tetragonal intermetallic Zr$_{3}$W$_{2}$ [I4/mmm, no. 139] / HSE06 / electronic DOS in a window of about ±0.2 eV centered on the Fermi energy 0.904 states/eV per atom / Hill shear modulus 31.94 GPa / Young's modulus E in the Hill approximation 87.43 GPa / elastic modulus C$_{11}$ 185.9 GPa / elastic modulus C$_{12}$ 103.9 GPa / elastic modulus C$_{13}$ 90.58 GPa
Li3Zn [P4/mmm] / LDA / volume 15.8 Å³ per atom
rhombohedral lead cadmium tin selenide Pb$_{2}$CdSnSe$_{4}$ [R3m, no. 160], uniaxial strain ∥ [0001]: +0.8% / PBEsol / lowest ω$_{opt}$(Γ) (< 0 if imaginary) 43.77 cm-1
tetragonal ordered CaS$_{0.75}$Se$_{0.25}$ [P4/mmm, no. 123], at 1.5 GPa / HSE06 / theoretical min. direct gap 3.173 eV
orthorhombic Tl$_{3}$FBr$_{2}$ [Immm, no. 71] / LDA / electron effective mass 0.26 mₑ
Ag2ZnPbSe4 [I-42m], at 3 GPa / HSE06 / lowest ω$_{opt}$(Γ) (< 0 if imaginary) 27.76 cm-1
RhCd2 [P4/mmm] / PBEsol / speed of sound (shear waves, polycrystal) 2.299 km s⁻¹ / Debye temperature from elastic wave velocities 280.4 K
tetragonal intermetallic Ti$_{3}$AgGa$_{2}$ [P4/mmm, no. 123] / rev-vdW-DF2 (remark: doubtful: it includes the strain energy of another functional's geometry) / E$_{f}$ -0.32 eV per atom
tetragonal Ba$_{2}$Sc$_{2}$P$_{2}$O [I4/mmm, no. 139] / PBEsol / volume 26.3 Å³ per atom
Ca2PdInN [P4/mmm] / PBEsol / lowest ω$_{opt}$(Γ) (< 0 if imaginary) -31.01 cm-1
Cu2InGaS4 [I-4], -0.75% uniaxial strain along [110] / PET-OMAD-S (machine-learned potential) / E$_{strain}$ 0.274 meV atom⁻¹ / axial stress under uniaxial loading (tensile positive) -0.587 GPa
tetragonal titanium copper germanide Ti$_{2}$CuGe [P4/mmm, no. 123], (001) biaxial strain, ε = -1% / r2SCAN+rVV10+SOC / electronic DOS in a window of about ±0.2 eV centered on the Fermi energy 0.908 states/eV per atom / mean magnitude of the group velocity on the Fermi surface 2.829 10⁵ m/s / E$_{strain}$ 1.027 meV atom⁻¹ / mean in-plane stress σ$_{∥}$ (positive = tensile) -1.212 GPa